Calculated properties

GeBi2Ga2Te7 in P-3m1 was studied in rev-vdW-DF2, where its density equals 7.000 g/cc, its avg. NN distance r$_{NN}$ equals 2.954 angstrom, its a-axis lattice constant equals 4.231 angstrom, its cell length c equals 23.31 angstrom and its average distance from the Ga site to its 6 nearest neighbors equals 2.943 angstrom. CoCuAl2 in P4/mmm was studied in PBE (remark: doubtful), where its average Fermi velocity equals 5.984 10⁵ m/s. orthorhombic GaAl$_3$Sb$_2$As$_2$ in Amm2, #38 was studied in r2SCAN+D3(BJ), where its transverse acoustic velocity v$_T$ in polycrystalline form equals 2.959 km s⁻¹ and its Debye temperature from elastic constants equals 331.9 K. Within PBEsol, cubic KPbCl$_3$ in Pm$\bar{3}$m, #221 is found to have an incompressibility of 25 GPa. double perovskite Ca$_2$TiSiO$_6$ (+1.2% [001] uniaxial strain) was studied in rigid-ion Morse (force field), where its total energy per atom referenced to zero strain equals 0.718 meV per atom and its σ$_{uniaxial}$ (tensile > 0) equals 1.834 GPa. tetragonal Ba$_2$SrTi$_3$O$_9$ in P4/mmm, #123 (-1.5% [100] uniaxial strain) was studied in r2SCAN, where its cell length c equals 11.96 angstrom, its density equals 5.791 g/cc, its avg. NN distance r$_{NN}$ equals 2.131 angstrom, its smallest first-neighbour distance of oxygen equals 1.941 angstrom, its distance from O to its farthest first-shell neighbor equals 2.021 angstrom and its average transverse strain equals 0.397 %. Ag3Pt3Si2 in Pmmm (on the lattice of Pd3Pt3Si2) was studied in PBEsol, where its DOS near E$_F$ (about ±0.2 eV) equals 0.439 states/eV per atom. θ-Al2O3 in C2/m was studied in PBEsol, where its electron effective mass m* equals 0.37 m₀. tetragonal ZrNbCN in P4/mmm, #123 was studied in PBEsol, where its average volume per atom equals 11.5 Å3/atom. monoclinic Hf$_2$Ta$_3$NbC$_6$ in Pm, #6 was studied in r2SCAN+SOC (remark: doubtful: it includes the strain energy of another functional's geometry), where its formation energy from the elements equals -0.89 eV atom⁻¹. trigonal ordered Si$_{0.5}$Ge$_{0.25}$Sn$_{0.25}$ in P3m1, #156 was studied in PET-MAD-S 1.6 (machine-learned potential), where its average volume per atom equals 24.2 Å3/atom. trigonal GeCSi$_2$O$_8$ in P3, #143 (15 GPa) was studied in PBE, where its average volume per atom equals 12.0 Å3/atom. Within PBE0@PBE, SnGe2SiO8 in C2/m (+3% biaxial strain in the (001) plane, other dimensions held) is found to have a computed energy band gap of 3.96 eV. hexagonal ordered Ta$_{0.5}$Nb$_{0.5}$C in P$\bar{6}$, #174 ((0001) in-plane biaxial strain of -2.4%, no out-of-plane cell relaxation) was studied in r2SCAN+SOC (remark: doubtful: the cell may not be fully relaxed), where its DOS near E$_F$ (about ±0.4 eV) equals 0.432 states/eV per atom. monoclinic Ga$_2$AlN$_3$ in Cc, #9 ((001)-plane biaxial strain: -1%) was studied in PBE, where its a-axis lattice constant equals 5.455 angstrom, its unit-cell edge length b equals 9.447 angstrom, its cell length c equals 5.524 angstrom, its density equals 5.151 g/cc, its avg. NN distance r$_{NN}$ equals 1.911 angstrom and its smallest first-neighbour distance of aluminum equals 1.887 angstrom. Within rigid-ion Morse (force field), cubic Ba$_2$ZrSnO$_6$ in Fm$\bar{3}$m, #225 (+1.5% [111] uniaxial strain) is found to have an average volume per atom of 14.5 Å3/atom.